{"compound": "glassy InGaZnO4", "system": "Zn atom (bonded to 6 O; to 4 O without the defect; 2.45 Å from the defect) at interstitial H (charge +1; as a hydroxyl; nearest metals Zn at 2.5 Å, Zn at 2.5 Å, In at 2.6 Å, In at 2.8 Å and In at 3.1 Å)", "method": "r2SCAN", "remark": "such values missed their lab check; a learned potential made the glass; includes a lasting rearrangement of the glass", "quadrupole coupling C_Q of ⁶⁷Zn [MHz]": -20.7, "field-gradient asymmetry η": 0.59}